First-principles data

Task: estimate the HSE06 ΔSCF on r²SCAN+rVV10 geometries result for a C atom (bonded to 3 H and N; C-N 1.46 Å) of intact adsorbed Zr(NMe2)4 on bare monoclinic HfO2(-111) (coverage 0.76 per nm²) (remark: not checked against measurements).
Answer: core-level C 1s binding-energy shift (relative to C bonded to 3 H and N in gaseous Zr(NMe2)4, a mean over 8 such atoms) -0.02 eV

Task: estimate the RPBE ΔSCF on r²SCAN+rVV10 geometries result for a C atom (bonded to N and 2 C; one of 2 alike) of intact adsorbed benzotriazole on clean cubic TaN(100) in a distorted geometry (0.65 nm⁻² coverage) (remark: not checked against measurements; the thin slab distorts; the surface is metastable, as it has a lower form; the slab is probably too thin, so it may be 0.4 eV off).
Answer: core-level C 1s binding-energy shift (relative to C bonded to N and 2 C in gaseous benzotriazole, a mean over 2 such atoms, after adding the adsorbate-free surface's work function) -2.43 eV

Task: estimate the CCSD(T) with a fixed core hole on r²SCAN+rVV10 geometries result for a C atom (bonded to 2 H and C; one of 2 alike) of gaseous ethylene (C2H4) (free molecule).
Answer: core-level C 1s binding-energy shift (relative to C bonded to 4 H in gaseous CH4) 0.00 eV

Task: estimate the PBEsol ΔSCF on r²SCAN+rVV10 geometries result for a C atom (bonded to H and 2 C) of intact adsorbed acetylacetone (enol) on bare In<sub>0.5</sub>Ga<sub>0.5</sub>As(110) surface (0.69 nm⁻² coverage) (remark: not checked against measurements; the alloy is an ordered stand-in; less sure, as electrons probably drifted into a level that the hole pulls down).
Answer: core-level C 1s binding-energy shift (relative to C bonded to H and 2 C in gaseous Hacac) -0.31 eV